We ran r2SCAN+rVV10 on a bilayer of ZrSSe (S-Zr-Se from the bottom) in AbC BcA stacking (sites lettered from the bottom, anions in capitals) (remark: not checked against measurements) and found that its energy relative to AbC AbC stacking is 23.44 meV per unit cell, its electrostatic potential step (vacuum above minus below) is -165.9 mV and its electron transfer from the lower layer to the upper is 0.80 ×10¹² cm⁻².